With rigid-ion Morse (force field), we obtain for Mg2O3Zn [I4/mmm, No. 139] (-0.5% (100) biaxial strain) a mean atomic volume of 9.3 A^3/atom.
With DFT-PBEsol, we obtain for Cu8SiGe3S12 [P1] a formation energy of -0.35 eV/atom.
With DFT-PBEsol, we obtain for Cd5NiTi2 [I4/mmm, No. 139] a C33 of 131.9 GPa, a C44 of 65.86 GPa, a ν (Hill average) of 0.333, a vL (polycrystal) of 4.260 km/s, a transverse elastic wave velocity in the polycrystal of 2.134 km/s and a θD from the mean sound velocity of 274.7 K.
Calculations on GaInSTe [Ima2, No. 46] (at a pressure of 4.5 GPa) with DFT-HSE06 (remark: doubtful: two programs disagree under PBEsol) yield a lattice parameter b of 7.569 Å and a lattice constant c of 7.678 Å.
With DFT-r2SCAN, we obtain for KNaLiNiO2 [I-4m2] a lowest optical phonon frequency at Γ (imaginary shown as negative) of -600.3 cm-1.
Calculations on Co3FeMnNi3 [C2/m, No. 12] (at the lattice parameters of MnFePd3Ni3) with DFT-r2SCAN yield a D(E) averaged from about 0.2 eV below to about 0.2 eV above EF of 0.602 states/eV per atom, a spin polarisation near the Fermi level of -47.75 % and a highest spin moment of any atom of 3.778 μB.
With DFT-r2SCAN, we obtain for Fe4MnNi3 [Pmmm, No. 47] (remark: doubtful) a lowest optical phonon frequency at Γ (imaginary shown as negative) of 114.5 cm-1.
Calculations on C7F5N [Pc] with HSE06+D3 (remark: doubtful) yield an electron effective mass m* of 8.54 m₀.
Experimentally, unstrained B (β-rhombohedral, R-3m) has a hole mass of 1.8 m_e. Calculations on α-boron [R-3m, No. 166] (ε = +1.6% along [11-20], all other strain components zero) with DFT-r2SCAN yield an orientationally averaged effective hole mass (harmonic average) of 0.285 m₀, a strain-induced change in total energy of 2.426 meV/atom and a σ (uniaxial, tension positive) of 6.764 GPa.
Calculations on AlNi4W [F-43m, No. 216] with MACE-MPA-0 (machine-learned potential) yield a K0 of 214 GPa.
With DFT-r2SCAN, we obtain for Al4RhScSn [P4/mmm, No. 123] a mean atomic volume of 17.8 A^3/atom.
Calculations on FeNi [R-3m, No. 166] with r2SCAN+rVV10 (remark: doubtful: it includes the strain energy of another functional's geometry) yield a formation energy of 0.00 eV/atom.
Calculations on MoSSe3Sn [Pm, No. 6] with rVV10 yield a mean atomic volume of 24.3 A^3/atom.
With PBEsol+D3(BJ), we obtain for C4F4S3 [P-1, No. 2] a mean atomic volume of 14.5 A^3/atom.
With DFT-PBEsol, we obtain for BIr4Ni2Ti2 [I4/mmm, No. 139] a mean atomic volume of 12.7 A^3/atom.
Calculations on Al2Cu3ScSe6 [C2, No. 5] with HSE06+D3 yield a calculated Eg^dir of 2.483 eV.